We ran MS2 on B4 C4 La1 in No. 187 (remark: doubtful: the cell and its end members may not have kept one structure) and found that its ΔE$_{mix}$ vs. P6/mmm LaC$_8$ and P6/mmm LaB$_8$ is -383.9 meV atom⁻¹.